DFT results

| compound | symmetry | case | theory | result |
|---|---|---|---|---|
| Zr2PdH2 | I4/mmm | - | r²SCAN | density of states within about 0.2 eV of the Fermi energy 0.653 states/eV per atom; direction-averaged Drude plasma frequency 4.915 eV; free-carrier plasma energy in the ab plane 4.962 eV; ħω_p,c 4.821 eV; bulk resistivity × MFP, directional mean 9.205 10⁻¹⁶ Ω m²; ρ_0λ within the basal plane 9.216 10⁻¹⁶ Ω m² |
| lutetium scandium indium oxide Lu2ScInO | P4/mmm | - | MACE-MPA-0 (machine-learned potential) | Hill-averaged shear modulus G_H 57.94 GPa; modulus of elasticity (Hill average) 141.3 GPa; elastic modulus C11 135.1 GPa; elastic modulus C12 44.37 GPa; elastic modulus C13 62.71 GPa; elastic modulus C33 152.2 GPa |
| AlB2N3 | Imm2 | under biaxial strain of +1% in the (010) plane | HSE06+BSE | refractive index at 589 nm including excitonic effects 2.205 |
| ordered Cd0.25Mg0.75Te | R3m | - | r²SCAN | lowest ω_opt(Γ) (< 0 if imaginary) 27.29 cm⁻¹; orientationally averaged electronic relative permittivity ε_r,∞ 5.493; static refractive index n(0) averaged over directions 2.344; birefringence (n_e − n_o) -0.022 |
| Zr4TaAl intermetallic | Amm2 | - | HSE06 | atomic volume 20.9 A^3/atom |
| magnesium tin zinc telluride Mg2SnZn2Te5 | Imm2 | - | LDA | m_e* 0.61 m0 |
| VAl intermetallic | Cmmm | - | PET-MAD-S 1.6 (machine-learned potential) | formation energy from the elements -0.24 eV atom⁻¹ |
| Bi2O2Se | I4/mmm | [001]–[110] shear strain: +3% | PET-MAD-S 1.6 (machine-learned potential) | lowest ω_opt(Γ) (< 0 if imaginary) 41.69 cm⁻¹ |
| ScZrPd4Ga2 intermetallic | P-6m2 | - | r2SCAN+SOC | density of states within about 0.2 eV of the Fermi energy 0.604 states/eV per atom |
| Pt2Ga2Al intermetallic | P-3m1 | lattice parameters set to Ni2Ga2Al values | rSCAN | density of states within about 0.2 eV of the Fermi energy 0.147 states/eV per atom |
| VSe2 | R-3m | on the lattice of TaSe2 | rVV10 | mean NN distance 2.549 Å; average distance from the V site to its 6 nearest neighbors 2.549 Å |
| lanthanum ruthenium carbide LaRuC2 | Amm2 | lattice parameters set to LaCoC2 values | PBEsol+DMFT | calculated electronic band gap 0.00 eV |